Computed values

Formula	System	Theory	Remark	Log10 of the forward rate constant in s⁻¹ (200 °C)	Log10 of the forward rate constant in s⁻¹ (300 °C)	Log10 of the forward rate constant in s⁻¹ (400 °C)	Log10 of the backward rate constant in s⁻¹ (300 °C, per site at unit coverages)
HCOOH* → HCOO* + H* on Ru(0001) with 3.1 Me-amd per nm²	1.59 nm² cell, Me-amd: N,N'-dimethylacetamidinate	harmonic transition-state theory on rev-vdW-DF2	this method missed its lab check on clean surfaces' barriers	12.7	12.6	12.5	3.5
Ni(CO)* dissociation to Ni* + CO* on the Al/Ni-terminated (110) surface of NiAl with a precoverage of 4.3 Al(CH3) per nm²	slab cell with a surface area of 0.94 nm²	harmonic transition-state theory on r2SCAN+rVV10//rev-vdW-DF2	the same calculation in rev-vdW-DF2 missed its lab check on clean surfaces' barriers; the barrier may be too high, as the path starts above the reactants' lowest state	-8.2	-4.5	-1.9	1.5